Computed values

Formula  Space group  System  Method  Result
Ni2PO5  Fddd, #70  neutral vacancy on the Ni sublattice, 32-atom supercell  PBEsol  density of states N(E) averaged over approximately E_F ± 0.4 eV 0.376 states/eV per atom; total magnetization of the cell 0.039 μ_B; max. atomic spin moment m_s 1.364 μ_B
MgTiTa  P4/nmm, #129  -  PBEsol  density of states N(E) averaged over approximately E_F ± 0.4 eV 0.994 states/eV per atom
Ti8FeCo7  I4/mmm, #139  close dopant pair  r2SCAN+rVV10  density of states N(E) averaged over approximately E_F ± 0.4 eV 0.574 states/eV per atom; spin polarization near the Fermi level 60.92 %; total magnetization of the cell 12.37 μ_B; max. atomic spin moment m_s 1.424 μ_B
LaPd4Ge2  P42/mnm  Sn substituting for Ge, 1 in 8  MS-B86bl  density of states N(E) averaged over approximately E_F ± 0.4 eV 0.542 states/eV per atom
Ir3Ge  I4/mcm  Ru substituting for Ir (12-fold site), 4.17% Ru  MS0  density of states N(E) averaged over approximately E_F ± 0.4 eV 0.629 states/eV per atom
ZrTiVN4  Cmc21, #36  -  r²SCAN  density of states N(E) averaged over approximately E_F ± 0.4 eV 0.294 states/eV per atom
Ti3Ir2Si3  Cmcm, #63  neutral vacancy on the Ti sublattice (10-fold site), 48-atom supercell  PBEsol  density of states N(E) averaged over approximately E_F ± 0.4 eV 0.669 states/eV per atom
Y3PdAl5  P31m, #157  neutral vacancy on the Al sublattice (6-fold site), 27-atom supercell  r²SCAN  density of states N(E) averaged over approximately E_F ± 0.4 eV 0.383 states/eV per atom
CoS2  Pa-3  neutral Co vacancy, 24-atom cell  rSCAN  density of states N(E) averaged over approximately E_F ± 0.4 eV 0.304 states/eV per atom; spin polarization near the Fermi level 98.51 %; total magnetization of the cell 5.001 μ_B; max. atomic spin moment m_s 0.843 μ_B
TaNb3C2N2  P-6m2, #187  neutral vacancy on the Nb sublattice (next to 6 N), 32-atom supercell  rev-vdW-DF2  density of states N(E) averaged over approximately E_F ± 0.4 eV 0.390 states/eV per atom
TiAuAl  I4mm, #107  Si dopant on an Al site, 1 out of 9  AM05  density of states N(E) averaged over approximately E_F ± 0.4 eV 0.575 states/eV per atom
Ti2InN MAX phase  -  B dopant on a N site, 1 out of 8  LDA  density of states N(E) averaged over approximately E_F ± 0.4 eV 0.520 states/eV per atom
Ba2CuAuO4  P4/mmm, #123  -  HSE06  density of states N(E) averaged over approximately E_F ± 0.4 eV 0.294 states/eV per atom; max. atomic spin moment m_s 0.581 μ_B
Mo  Im-3m  Zr substituting for Mo, 1 in 32  LDA  density of states N(E) averaged over approximately E_F ± 0.4 eV 0.632 states/eV per atom
δ-Pd2Al3  -  Cu dopant on an Al site (11-fold site), x_Cu = 16.7%  HSE06  density of states N(E) averaged over approximately E_F ± 0.4 eV 0.286 states/eV per atom
MgLaZn2In  F222  -  SOGGA  density of states N(E) averaged over approximately E_F ± 0.4 eV 0.563 states/eV per atom